Calculated properties

When the reaction O-Si(SiCl3)Cl2* + iPrOH → O-Si(SiCl3)Cl(OiPr)* + HCl (co-reactant's ligand exchange; following O-H* + Si2Cl6 → O-Si(SiCl3)Cl2* + HCl; the grafted Si is bonded to one O of the surface; SiCl3 = trichlorosilyl) on α-cristobalite SiO2(101) with 4.9 single silanols per nm² (1.63 nm² cell) is calculated with HSE06-D3(BJ)//r2SCAN+rVV10 (remark: not checked against measurements), the binding energy of the reactant to the surface (negative if bound) is -0.87 eV, the energy of reaction ΔEr (reactants and products both separated) is -0.28 eV, the reaction energy from isolated reactants to adsorbed products (before desorption) is -0.80 eV and the ΔE for desorption of the volatile product is 0.53 eV.